Relaxed structures from a DFT study of P on B's site at the P core of the 30° Shockley partial in BP (F-43m)

They can include metastable forms and reference structures, such as a clean host or a free molecule. Learned potentials proposed many of the starting structures, and made any amorphous part.

The defect in the dipole's cell (B287P289), relaxed in r2SCAN:
576
Lattice="17.1489 -15.7539 0.7958 16.2748 15.7539 -0.6512 0 0 12.8304" pbc="T T T"
B 10.021 5.53 -0.184
P 10.006 7.529 -0.23
B 22.996 8.194 -0.199
P 13.787 4.907 -0.083
P 19.341 4.911 -0.078
B 15.637 5.562 -0.07
B 21.176 5.575 -0.124
P 15.614 7.526 -0.088
P 21.158 7.529 -0.136
B 11.882 8.182 -0.143
B 17.466 8.179 -0.088
P 17.468 10.141 -0.071
P 11.892 10.16 -0.131
B 13.768 10.804 -0.075
B 19.318 10.793 -0.091
P 12.018 2.278 -0.02
P 17.556 2.289 -0.002
P 7.998 2.732 -0.043
B 13.854 2.942 -0.024
B 19.387 2.95 -0.033
P 13.812 12.772 -0.016
P 19.34 12.755 -0.044
B 15.685 13.429 0.004
P 15.801 -0.334 0.097
B 12.148 0.313 0.097
B 17.629 0.324 0.074
B 10.376 -2.346 0.248
B 21.47 -2.282 0.215
P 10.357 -0.373 0.166
P 23.414 -5.553 0.362
B 8.579 -5.017 0.375
P 8.581 -3.102 0.372
P 25.291 -2.865 0.409
P 6.721 -5.623 0.464
B 25.286 -4.871 0.453
B 4.903 -2.346 0.565
B 27.207 -2.257 0.728
P 4.947 -0.354 0.683
B 3.164 0.333 0.763
P 32.957 -0.337 0.913
P 3.318 2.313 0.918
B 31.142 0.334 0.96
B 5.193 2.952 0.952
P 27.362 -0.286 1.085
P 5.28 4.921 1.069
B 27.594 3.024 1.222
P 27.615 4.966 1.252
B 7.168 5.553 1.28
B 9.068 8.205 1.336
P 25.765 2.395 1.409
B 23.935 5.611 1.371
P 23.924 7.552 1.377
B 22.145 2.968 1.507
P 11.007 4.898 1.466
P 16.572 4.908 1.544
P 22.108 4.928 1.467
B 12.854 5.568 1.506
B 18.414 5.564 1.527
P 12.827 7.535 1.478
P 18.392 7.524 1.512
B 14.686 8.185 1.512
B 20.236 8.179 1.48
P 20.235 10.134 1.493
P 14.692 10.151 1.53
B 16.553 10.803 1.543
P 7.691 -0.514 1.586
B 20.41 0.332 1.647
P 14.792 2.286 1.61
P 20.323 2.297 1.571
B 11.183 2.941 1.608
B 16.627 2.944 1.594
P 16.589 12.768 1.596
B 18.445 13.427 1.585
P 14.954 -13.434 1.742
B 16.805 -12.771 1.729
P 13.044 -0.345 1.732
P 18.581 -0.33 1.68
P 24.075 -0.277 1.669
B 14.873 0.322 1.697
P 9.437 2.212 1.656
P 16.854 -10.807 1.792
B 18.714 -10.153 1.806
B 13.18 -10.139 1.846
P 18.736 -8.186 1.837
B 15.031 -7.529 1.837
P 15.02 -5.57 1.832
B 16.864 -4.913 1.821
P 16.826 -2.951 1.78
B 13.121 -2.308 1.798
B 18.669 -2.294 1.776
B 9.443 0.265 1.765
P 13.187 -8.185 1.867
B 20.599 -7.535 1.879
P 20.597 -5.564 1.868
B 11.322 -4.939 1.887
B 22.459 -4.904 1.931
P 11.297 -2.982 1.856
P 22.43 -2.93 1.866
B 24.282 -2.236 1.924
P 24.344 -8.207 2.039
B 9.497 -7.559 1.965
P 9.491 -5.616 1.972
B 7.661 -2.417 1.964
B 25.76 0.535 1.985
P 26.231 -5.555 2.102
B 5.804 -4.973 2.09
P 5.819 -3.027 2.118
B 6.033 0.308 2.239
B 28.115 -4.925 2.256
P 28.151 -2.952 2.32
B 30.052 -2.316 2.391
P 2.26 -0.34 2.354
B 0.442 0.332 2.404
P 6.25 2.27 2.523
P 30.238 -0.335 2.551
B 28.46 0.336 2.63
P 28.505 2.332 2.77
P 8.155 4.862 2.914
B 26.695 5.619 2.877
B 8.206 2.856 2.987
B 24.837 3.116 2.975
P 24.839 5.017 2.97
B 10.024 5.548 3.014
P 10.012 7.536 2.974
B 23.003 8.185 3.009
P 23.057 2.334 3.115
P 13.796 4.907 3.133
P 19.347 4.91 3.13
B 15.642 5.565 3.142
B 21.183 5.572 3.083
P 15.617 7.529 3.121
P 21.161 7.528 3.072
B 11.883 8.189 3.064
B 17.469 8.182 3.12
P 17.474 10.145 3.136
P 11.893 10.166 3.079
B 13.767 10.808 3.136
B 19.326 10.799 3.115
B 23.092 0.354 3.22
P 12.065 2.281 3.223
P 17.565 2.289 3.209
B 13.886 2.942 3.219
B 19.395 2.948 3.175
P 13.807 12.775 3.196
P 19.36 12.763 3.158
B 15.678 13.43 3.216
P 17.708 -13.437 3.32
B 19.576 -12.775 3.334
P 15.819 -0.333 3.304
P 21.306 -0.317 3.286
B 12.1 0.311 3.333
B 17.65 0.325 3.28
B 14.062 -12.762 3.374
P 14.093 -10.801 3.429
P 19.637 -10.81 3.408
B 15.941 -10.147 3.408
P 15.955 -8.184 3.435
B 17.808 -7.53 3.439
P 17.799 -5.567 3.433
B 14.091 -4.919 3.438
P 14.056 -2.959 3.402
P 19.613 -2.949 3.404
B 15.89 -2.297 3.375
B 21.459 -2.281 3.426
P 10.267 -0.398 3.41
B 21.514 -10.166 3.466
P 10.425 -8.197 3.544
P 21.537 -8.191 3.498
B 12.264 -7.535 3.483
P 12.254 -5.583 3.479
B 19.652 -4.913 3.453
B 10.369 -2.343 3.473
B 23.409 -7.538 3.605
P 23.417 -5.551 3.57
B 8.556 -4.956 3.59
P 8.547 -2.994 3.59
P 25.304 -2.876 3.61
P 6.72 -5.619 3.673
B 25.293 -4.874 3.658
B 4.943 -2.341 3.764
B 27.232 -2.268 3.918
P 5.085 -0.36 3.858
B 3.248 0.326 3.941
B 25.797 0.531 3.872
P 32.936 -0.336 4.142
P 3.38 2.307 4.112
P 27.473 -0.299 4.184
B 31.116 0.334 4.194
B 5.292 2.946 4.156
P 5.31 4.917 4.276
B 27.606 3.03 4.399
P 25.788 2.39 4.473
P 27.618 4.969 4.451
B 7.194 5.545 4.46
B 9.07 8.209 4.54
B 23.934 5.612 4.605
P 23.924 7.552 4.602
P 9.151 2.229 4.685
B 11.027 2.919 4.745
B 22.141 2.969 4.726
P 10.973 4.893 4.658
P 22.106 4.928 4.683
B 12.836 5.558 4.71
B 18.416 5.563 4.735
P 12.819 7.529 4.683
P 18.391 7.523 4.72
B 14.683 8.181 4.719
B 20.234 8.176 4.687
P 14.692 10.147 4.736
P 20.23 10.129 4.703
B 16.554 10.801 4.749
P 24.182 -0.271 4.766
P 14.81 2.287 4.826
P 20.321 2.297 4.789
B 16.638 2.945 4.811
P 16.576 4.908 4.754
P 16.593 12.766 4.798
B 18.452 13.426 4.784
B 16.804 -12.77 4.94
P 13.062 -0.346 4.925
P 18.572 -0.33 4.906
B 14.885 0.322 4.896
B 20.394 0.332 4.879
P 14.948 -13.434 4.956
P 16.855 -10.806 5
B 18.717 -10.151 5.014
B 13.181 -10.136 5.049
P 18.738 -8.184 5.045
B 15.031 -7.528 5.045
P 15.019 -5.569 5.041
B 16.864 -4.913 5.029
P 16.825 -2.951 4.991
B 13.126 -2.309 5.003
B 18.666 -2.294 4.988
B 9.293 0.276 5.002
P 13.188 -8.184 5.074
B 20.602 -7.532 5.087
P 20.601 -5.561 5.075
B 11.326 -4.943 5.093
B 22.465 -4.898 5.137
P 11.303 -2.989 5.061
P 22.441 -2.921 5.07
B 24.306 -2.228 5.115
P 24.354 -8.216 5.238
B 9.497 -7.561 5.162
P 9.493 -5.62 5.162
P 26.23 -5.552 5.311
B 5.795 -4.981 5.302
P 5.799 -3.039 5.343
B 7.627 -2.426 5.261
B 28.11 -4.919 5.468
P 28.142 -2.942 5.536
P 2.291 -0.34 5.536
B 5.915 0.318 5.528
B 30.036 -2.31 5.605
B 0.47 0.331 5.59
P 7.618 -0.533 5.662
P 30.15 -0.326 5.785
P 6.189 2.276 5.803
B 28.308 0.359 5.867
P 28.456 2.337 5.979
P 8.129 4.868 6.121
B 26.701 5.609 6.084
B 8.125 2.872 6.171
B 24.9 2.963 6.175
P 24.871 4.936 6.173
B 10.007 5.544 6.218
P 10.006 7.533 6.179
B 22.996 8.192 6.216
P 23.084 2.314 6.316
P 13.78 4.907 6.333
P 19.343 4.911 6.34
B 15.633 5.561 6.347
B 21.177 5.574 6.292
P 15.612 7.525 6.328
P 21.158 7.528 6.28
B 11.878 8.185 6.269
B 17.465 8.178 6.328
P 17.467 10.14 6.344
P 11.893 10.162 6.283
B 13.767 10.805 6.339
B 19.317 10.792 6.323
B 23.228 0.358 6.402
P 11.988 2.276 6.384
P 17.564 2.289 6.421
B 13.836 2.943 6.398
B 19.392 2.95 6.388
P 13.811 12.772 6.398
P 19.339 12.754 6.369
B 15.684 13.429 6.417
P 17.723 -13.437 6.515
B 19.599 -12.777 6.525
P 15.804 -0.335 6.517
P 21.38 -0.319 6.474
B 12.137 0.312 6.511
B 17.632 0.324 6.493
B 14.034 -12.768 6.579
P 14.083 -10.804 6.635
P 19.645 -10.811 6.609
B 15.934 -10.148 6.613
P 15.953 -8.185 6.641
B 17.806 -7.529 6.644
P 17.8 -5.565 6.639
B 14.087 -4.92 6.647
P 14.052 -2.96 6.612
P 19.619 -2.945 6.61
B 15.886 -2.298 6.585
B 21.471 -2.282 6.63
P 10.342 -0.369 6.578
B 21.521 -10.169 6.668
P 21.54 -8.192 6.702
B 12.262 -7.539 6.692
P 12.25 -5.585 6.689
B 19.655 -4.91 6.659
B 10.371 -2.345 6.666
P 10.42 -8.197 6.752
B 23.413 -7.543 6.806
P 23.417 -5.552 6.777
B 8.579 -5.023 6.792
P 8.581 -3.111 6.79
P 25.292 -2.864 6.824
P 6.72 -5.626 6.879
B 25.288 -4.869 6.868
B 4.902 -2.346 6.975
B 27.208 -2.256 7.144
P 4.949 -0.35 7.094
B 3.164 0.333 7.178
P 32.955 -0.338 7.323
P 3.336 2.312 7.334
B 31.14 0.334 7.371
B 5.242 2.954 7.393
P 27.362 -0.285 7.5
P 5.29 4.923 7.492
B 27.593 3.024 7.637
P 27.614 4.966 7.667
B 7.177 5.544 7.671
B 9.066 8.205 7.747
P 25.764 2.395 7.824
B 23.936 5.611 7.788
P 23.924 7.551 7.793
P 9.137 2.235 7.875
B 11.003 2.926 7.941
B 22.148 2.968 7.924
P 10.963 4.896 7.86
P 22.109 4.927 7.883
B 12.828 5.558 7.915
B 18.411 5.562 7.943
P 12.814 7.529 7.891
P 18.389 7.521 7.927
B 14.678 8.18 7.927
B 20.233 8.175 7.895
P 14.687 10.147 7.945
P 20.231 10.129 7.909
P 7.665 -0.537 8.009
P 14.775 2.286 8.021
P 20.327 2.297 7.988
B 16.617 2.943 8.01
P 16.567 4.906 7.959
B 16.548 10.799 7.958
P 16.584 12.764 8.01
B 18.439 13.422 7.997
P 14.946 -13.434 8.147
B 16.792 -12.77 8.127
P 13.035 -0.344 8.144
P 18.583 -0.33 8.096
P 24.075 -0.277 8.085
B 9.381 0.287 8.147
B 14.865 0.322 8.111
B 20.412 0.332 8.063
P 16.851 -10.806 8.2
B 18.711 -10.15 8.212
P 18.735 -8.184 8.248
P 15.02 -5.57 8.247
B 16.865 -4.913 8.236
P 16.827 -2.952 8.196
B 13.117 -2.307 8.213
B 18.669 -2.294 8.192
B 13.179 -10.14 8.26
P 13.187 -8.186 8.282
B 15.03 -7.529 8.252
B 20.599 -7.531 8.289
P 20.597 -5.562 8.281
B 11.321 -4.939 8.303
B 22.46 -4.905 8.345
P 11.292 -2.982 8.27
P 22.431 -2.931 8.281
B 24.283 -2.236 8.339
P 24.348 -8.217 8.447
B 9.497 -7.56 8.381
P 9.49 -5.618 8.389
B 7.645 -2.433 8.378
B 25.761 0.535 8.4
P 26.231 -5.556 8.517
B 5.798 -4.98 8.504
P 5.806 -3.037 8.532
B 28.114 -4.926 8.671
P 28.151 -2.952 8.735
B 6.004 0.295 8.67
B 30.052 -2.316 8.805
P 2.248 -0.345 8.763
B 0.432 0.331 8.812
P 30.237 -0.336 8.964
B 28.46 0.336 9.044
P 6.158 2.262 8.998
P 28.504 2.332 9.183
P 8.121 4.859 9.329
B 26.696 5.618 9.293
B 8.092 2.861 9.378
B 24.839 3.116 9.392
P 24.84 5.016 9.386
B 10 5.538 9.427
P 10.001 7.529 9.388
B 23.002 8.185 9.424
P 23.06 2.334 9.531
P 13.773 4.904 9.539
P 19.346 4.91 9.544
B 21.182 5.572 9.498
P 15.609 7.524 9.535
P 21.16 7.527 9.487
B 11.875 8.183 9.479
B 17.463 8.177 9.535
P 11.889 10.162 9.494
B 19.32 10.793 9.53
B 23.093 0.353 9.636
P 11.966 2.272 9.593
P 17.562 2.289 9.62
B 13.822 2.939 9.603
B 19.394 2.948 9.589
B 15.628 5.559 9.553
P 17.468 10.14 9.551
B 13.763 10.805 9.551
P 13.805 12.773 9.611
P 19.349 12.755 9.573
B 15.676 13.429 9.631
P 17.677 -13.436 9.712
B 19.52 -12.772 9.714
P 15.816 -0.333 9.716
P 21.307 -0.318 9.701
B 12.075 0.31 9.738
B 17.647 0.325 9.693
B 14.061 -12.762 9.785
P 14.092 -10.801 9.842
P 19.619 -10.808 9.813
B 15.939 -10.147 9.82
P 15.954 -8.185 9.849
P 17.799 -5.567 9.847
P 14.055 -2.959 9.816
P 19.614 -2.949 9.819
B 15.889 -2.297 9.789
B 21.46 -2.282 9.841
P 10.241 -0.383 9.801
B 21.495 -10.155 9.869
P 21.529 -8.185 9.907
B 12.264 -7.536 9.899
B 17.806 -7.53 9.851
P 12.254 -5.583 9.894
B 14.09 -4.919 9.852
B 19.652 -4.913 9.867
B 10.354 -2.335 9.876
P 10.425 -8.198 9.96
B 23.405 -7.544 10.012
P 23.417 -5.554 9.984
B 8.552 -4.956 10.006
P 8.536 -2.993 10.006
P 25.304 -2.878 10.026
P 6.717 -5.62 10.088
B 25.292 -4.877 10.073
B 4.927 -2.356 10.177
B 27.232 -2.269 10.333
P 5.049 -0.383 10.269
B 3.218 0.323 10.348
B 25.798 0.53 10.287
P 3.263 2.311 10.488
B 5.085 2.962 10.501
P 27.475 -0.3 10.599
P 32.932 -0.337 10.556
B 31.113 0.333 10.609
P 5.255 4.92 10.678
B 27.61 3.029 10.816
P 25.791 2.389 10.889
P 27.62 4.968 10.867
B 7.157 5.53 10.869
B 23.934 5.612 11.021
P 23.924 7.553 11.017
B 9.063 8.198 10.957
P 9.15 2.191 11.053
B 22.141 2.969 11.14
P 10.96 4.889 11.071
P 22.106 4.929 11.098
B 12.828 5.552 11.126
B 18.412 5.562 11.147
P 12.814 7.525 11.098
P 18.389 7.521 11.134
B 14.679 8.177 11.134
B 20.233 8.175 11.102
P 20.228 10.129 11.118
P 24.182 -0.272 11.181
P 14.786 2.286 11.22
P 20.32 2.297 11.202
B 11.006 2.92 11.172
B 16.623 2.944 11.21
P 16.569 4.907 11.163
P 14.69 10.145 11.151
B 16.551 10.799 11.165
P 16.591 12.764 11.215
B 18.449 13.424 11.202
B 16.793 -12.771 11.349
P 13.054 -0.342 11.332
P 18.571 -0.33 11.32
B 14.877 0.323 11.303
B 20.393 0.332 11.293
P 14.943 -13.434 11.368
P 16.849 -10.806 11.413
B 18.708 -10.15 11.426
B 16.864 -4.914 11.444
P 16.824 -2.952 11.405
B 13.121 -2.306 11.413
B 18.666 -2.294 11.402
B 9.293 0.256 11.422
B 13.183 -10.137 11.465
P 13.188 -8.184 11.489
P 18.734 -8.183 11.459
B 15.032 -7.529 11.46
B 20.598 -7.53 11.5
P 15.02 -5.57 11.456
P 20.599 -5.56 11.49
B 11.323 -4.939 11.504
P 11.297 -2.982 11.469
P 22.441 -2.922 11.485
B 24.306 -2.229 11.53
B 9.497 -7.56 11.577
P 9.492 -5.619 11.577
B 22.464 -4.899 11.551
P 24.34 -8.22 11.655
P 26.226 -5.557 11.728
B 5.794 -4.981 11.717
B 7.617 -2.412 11.677
P 5.793 -3.038 11.759
B 28.107 -4.923 11.884
B 5.866 0.308 11.919
P 28.141 -2.944 11.952
B 30.036 -2.311 12.021
P 2.282 -0.342 11.953
B 0.464 0.331 12.008
P 7.598 -0.509 12.09
P 5.89 2.273 12.06
P 30.151 -0.326 12.202
B 28.309 0.359 12.284
P 28.46 2.337 12.398
P 8.115 4.951 12.549
B 26.702 5.609 12.499
B 24.901 2.963 12.59
P 24.871 4.936 12.588
P 23.084 2.314 12.731
B 23.227 0.358 12.816
P 17.703 -13.436 12.933
B 19.559 -12.776 12.94
P 21.379 -0.319 12.888
B 14.04 -12.768 13
P 19.627 -10.811 13.024
B 15.936 -10.15 13.031
P 14.05 -2.958 13.024
P 19.619 -2.946 13.025
B 15.884 -2.297 12.998
P 14.085 -10.804 13.052
B 21.501 -10.165 13.083
P 15.954 -8.186 13.058
P 21.531 -8.19 13.118
B 12.262 -7.537 13.106
B 17.807 -7.531 13.061
P 12.249 -5.583 13.102
P 17.8 -5.566 13.055
B 14.087 -4.919 13.06
B 19.654 -4.911 13.076
P 10.42 -8.196 13.167
B 23.405 -7.544 13.224
